Hg3GaSn2F9 in P-1, No. 2 | r2SCAN meta-GGA | E_f -2.06 eV/atom
Hf3CS2 in R-3m | r2SCAN meta-GGA | V/N 15.6 Å³ per atom
PbGeTe2 in R-3m, No. 166, temperature: 300 | PET-OMAD, anharmonic (SCPH) (on a structure that the potential relaxed and DFT didn't) | MLIP-based SCPH lowest static phonon frequency of the superlattice at 300 K 25 1/cm | static ω of the softest cell-doubling phonon (T = 300 K, SCPH, ML potential) 29 1/cm | lowest static optical phonon frequency at Γ, if that mode is polar (SCPH, ML potential, 300 K) 41 1/cm | SCPH anharmonicity score at 300 K computed with a machine-learned interatomic potential 0.35 | MLIP-based SCPH lattice vibrational free energy at 300 K -78.3 meV/atom | onset temperature of phonon stability (SCPH, ML potential) 0.0 K
ScTaS4 in P2, No. 3 | HSE06 hybrid DFT | computed band gap 1.34 eV